DFT results

With DFT-r2SCAN, we obtain for NaInSeTe (R3m) a volume of 35.0 Å³/atom.

Calculations on PdCuBiO (P4/nmm) with r²SCAN+SOC yield a density of states within about 0.2 eV of the Fermi level of 0.630 states/eV per atom.

With CAM-B3LYP+SOC, we obtain for In2Ti2O7 (C2/m) (biaxial ε∥ = -3%, (001) plane) a calculated smallest direct gap of 8.056 eV, an energy relative to the unstrained cell of 18.49 meV/atom and a mean in-plane stress, positive in tension of -7.405 GPa.

Calculations on K3Ta2BiO9 (P-3m1) (biaxial ε∥ = +0.75%, (0001) plane) with DFT-r2SCAN yield an energy relative to the unstrained cell of 1.513 meV/atom and a mean in-plane stress, positive in tension of 2.425 GPa.

Calculations on Sn2Si3Ge5 (R3m) (+0.75% shear strain between [0001] and [1-100]) with DFT-HSE06 yield a calculated band gap of 0.37 eV.

Calculations on Cd4MgSeTe4 (R3m) with DFT-HSE06 yield a calculated band gap of 1.39 eV.

Calculations on La2CuBiS5 (Ima2) with DFT (LDA) (remark: doubtful: it includes the strain energy of another functional's geometry) yield an energy of formation of -1.47 eV/atom.

With PET-OMat-S (machine-learned potential), we obtain for KNaZnTe2 (I-4m2) an elastic constant C44 of 1.57 GPa, a Poisson's ratio (Hill average) of 0.368, a longitudinal speed of sound in a polycrystal of 2.539 km/s, a transverse speed of sound in a polycrystal of 1.159 km/s and an elastic Debye temperature of 121.8 K.

With PET-OMat-S (machine-learned potential), we obtain for ordered Sr0.75Ca0.25Sb2 (Cm) a transverse speed of sound in a polycrystal of 1.810 km/s and an elastic Debye temperature of 189.1 K.

Calculations on AuAlSe2 (I-42d) with HISS yield a calculated band gap of 1.58 eV.

Calculations on VF5 (vanadium pentafluoride) (P4/n) with HSE06+D3 (remark: doubtful: two programs disagree under rVV10) yield a lattice constant c of 4.648 Å and a shortest distance from F to its first shell of neighbours of 1.688 Å.

With r²SCAN+rVV10, we obtain for CaAuNiGe2 (I-4m2) a calculated band gap of 0.00 eV.

Calculations on ordered Mg0.5Zn0.5Sr (P4/mmm) with PBEsol+SOC yield a density of states within about 0.2 eV of the Fermi level of 0.717 states/eV per atom and a mean Fermi velocity of 4.036 10⁵ m/s.

With DFT-PBEsol, we obtain for SrCoO2 (P3_121) a net moment of 0.75 μB/atom.

Calculations on Ag2AlInO4 (C2/m) with DFT-r2SCAN yield an energy of formation of -1.69 eV/atom.

With PBEsol+SOC, we obtain for LaY2TiO (P4/mmm) (on the lattice of LaY2ZrO) a density of states within about 0.2 eV of the Fermi level of 1.278 states/eV per atom, a largest spin moment on one atom of 0.692 μB and a largest orbital moment on one atom, in size of 0.006 μB.